Simulation summary

Within LDA, orthorhombic Mn4 Ni1 Pt1 in Cmmm (remark: doubtful: the run may have ended in a false, metastable or unconverged electronic or spin state) is found to have a density of states within about 0.2 eV of the Fermi level of 1.632 states/eV per atom, a spin polarisation near the Fermi level of 1.00 % and a largest spin moment on one atom of 0.330 μB.

monoclinic Cl6 Hg2 Mg1 in C2/m was studied in HSE06+D3(BJ), where its formation energy equals -1.20 eV/atom.

tetragonal Al3 Pd1 Sr1 in I4mm was studied in PET-OMat-S (machine-learned potential), where its shear modulus (Hill average) equals 30.50 GPa, its Young's modulus (Hill average) equals 79.47 GPa, its elastic constant C11 equals 101.6 GPa, its elastic constant C12 equals 39.16 GPa, its elastic constant C13 equals 55.22 GPa and its elastic constant C33 equals 105.1 GPa.

trigonal Al2 In1 N3 in P3m1 was studied in PET-OMAD-S (machine-learned potential), where its volume equals 12.1 Å³/atom.

Within HSE06, hexagonal Ge1 Nb1 Ti1 in P-62m is found to have a computed band gap of 0.00 eV.

cubic Ag6 B1 Mg2 in Fm-3m was studied in r2SCAN, where its formation energy equals 0.14 eV/atom.

Within PBEsol, Ti2ZrC in P63/mmc is found to have a formation energy of -0.50 eV/atom.

Within HSE06, orthorhombic Cu3 Ir6 Mg2 Zn1 in Cmm2 is found to have a formation energy of -0.07 eV/atom.